First-principles data

We ran vdW-DF-C09 on GaNi2La2 (space group C2/c) (remark: doubtful: it includes the strain energy of another functional's geometry) and found that its ΔHf is -0.4 eV atom⁻¹.